DFT results

With r²SCAN+D4, we obtain for C₃O₃N₃Cl₃ [Cm, No. 8] a net magnetic moment μ of 0.00 μB/atom. With r²SCAN, we obtain for MnInO3 [Cc] a net magnetic moment μ of 0.80 μB/atom. With r²SCAN, we obtain for Hf₂AlN MAX phase a net magnetic moment μ of 0.00 μB/atom. With r²SCAN+rVV10, we obtain for the lithium iodide LiI [Cmcm, No. 63] a net magnetic moment μ of 0.00 μB/atom. With r²SCAN+rVV10, we obtain for LaSbAs [P4/nmm, No. 129] a net magnetic moment μ of 0.00 μB/atom. With r²SCAN, we obtain for MnNiZn [I4mm] a net magnetic moment μ of 1.44 μB/atom. With r²SCAN, we obtain for the Mg-Cu-Au compound MgCu₂Au₅ [P4/mmm, No. 123] a net magnetic moment μ of 0.00 μB/atom. With r²SCAN+U, we obtain for the lithium manganese titanium oxide LiMnTiO₄ [C2/c, No. 15] a net magnetic moment μ of 0.00 μB/atom. With r²SCAN+U, we obtain for the manganese titanium oxide MnTiO₄ [P2₁/m, No. 11] a net magnetic moment μ of 0.00 μB/atom. With r²SCAN, we obtain for TiV2B2C [Cmmm] a net magnetic moment μ of 0.00 μB/atom. Calculations on the technetium aluminum boride TcAlB [Cmcm, No. 63] with r²SCAN yield a net magnetic moment μ of 0.00 μB/atom. Calculations on Cr2OsSi [F-43m] with r²SCAN yield a net magnetic moment μ of 0.00 μB/atom. Calculations on the scandium chromium tungsten oxide ScCrWO₆ [P4₂nm, No. 102] with r²SCAN yield a net magnetic moment μ of 0.00 μB/atom. With r²SCAN+rVV10, we obtain for the cesium bismuth mercury chloride CsBiHg₂Cl₆ [Pc, No. 7] a net magnetic moment μ of 0.00 μB/atom. Calculations on GaTeI [Pnma, No. 62] with r²SCAN+rVV10 yield a net magnetic moment μ of 0.00 μB/atom. With r²SCAN, we obtain for the lutetium telluride LuTe [P6̄m2, No. 187] a net magnetic moment μ of 0.40 μB/atom. With r²SCAN+U, we obtain for the iron fluoride FeF₄ [Cmcm, No. 63] a net magnetic moment μ of 0.00 μB/atom. With HSEsol, we obtain for the rubidium copper phosphide RbCu₂P [Fd3̄m, No. 227] a net magnetic moment μ of 0.00 μB/atom. In experiments on MnAlGe (P4/nmm), the saturation moment per atom is 0.567 μB (Cu2Sb type). With GGA-PBE, we obtain for Cu2Sb-type MnAlGe a net magnetic moment μ of 0.65 μB/atom. With r²SCAN, we obtain for Rh3Tl4In2 [I4/mcm] a net magnetic moment μ of 0.00 μB/atom. With PBE0, we obtain for RbAsF6 [Fm-3m] a net magnetic moment μ of 0.00 μB/atom. With r²SCAN+rVV10, we obtain for the thorium iron phosphide ThFe₂P₂ [I4/mmm, No. 139] a net magnetic moment μ of 0.00 μB/atom. With r²SCAN, we obtain for the Ca-Ag-Ga compound CaAg₃Ga₂ [Imma, No. 74] a net magnetic moment μ of 0.00 μB/atom. With r²SCAN, we obtain for the sodium nickel oxide NaNiO [I4/mmm, No. 139] (remark: the magnetic order is undecided) a net magnetic moment μ of 0.33 μB/atom.